Computed values

Formula & Case & Functional & Remark & Charge state stable throughout the band gap of GaN [e] \\
\hline
a Ga dangling bond (backed by three N) with added OH near the interface of SiO2 on the polar faces of GaN & 0.7 Å into the GaN from interface 1, the Ga face, (0001), of GaN against SiO2 & TASK & one site in one model; shallow levels aren't counted; a lower structure may be missing; the passivant also bonds to other atoms; its depth differs with its charge & 0.00 \\
Si dangling bond with three N back-bonds where As replaces the Si, near the Si$_3$N$_4$/GaN interface on the polar faces & 1.0 Å into amorphous Si$_3$N$_4$ from interface 2 (N face, (000$\bar{1}$), of GaN) & DFT-r2SCAN & one site in one model; shallow levels aren't counted & 0.00 \\
substitutional O on the N site near the interface of Al$_2$O$_3$ on GaN(0001) & interface 2 (Al$_2$O$_3$ on N-polar GaN(000$\bar{1}$)), 6.2 Å into the GaN & HISS & one site in one model; shallow levels aren't counted & 1 \\